cubic V6GaAs (vanadium gallium arsenide) (space group F4132); r2SCAN+rVV10; E_f: -0.39 eV atom⁻¹
tetragonal GaInZnGeAs4(100) surface (space group I-4); DFT-r2SCAN; surface energy: 0.84 J/m2
Al2MnO4 spinel (space group Fd-3m), temperature: 300; DFT-HSE06 (remark: without scattering by spins); phonon thermal conductivity in the direction of highest conductivity at 300 K from HSE06 Boltzmann transport calculations: 19.00 W/mK; average lattice thermal conductivity without isotope scattering at 300 K from the Boltzmann transport equation using HSE06: 19.01 W/mK; BTE-calculated a-axis lattice thermal conductivity κ_L at T = 300 K at the HSE06 level: 19.00 W/mK; lattice contribution to the thermal conductivity along b at 300 K (Boltzmann transport, HSE06 hybrid functional): 19.00 W/mK; c-axis lattice thermal conductivity at 300 K from the Boltzmann transport equation with HSE06: 19.00 W/mK
rhombohedral ordered CsRb1.5K0.5TaO4 (space group R3); PBE0; calculated VBM–CBM gap: 5.67 eV